DFT results

formula  case  theory  remark  defect level (+1/0) above E_V of 4H-SiC [eV]  defect level (0/-1) above E_V of 4H-SiC [eV]
H-decorated O_C near the interface of SiO₂ on 4H-SiC(112̄0)  2.5 Å into the 4H-SiC from interface 1  HSE06  one site in one model; a metastable level; this method missed its lab check  2.98  2.46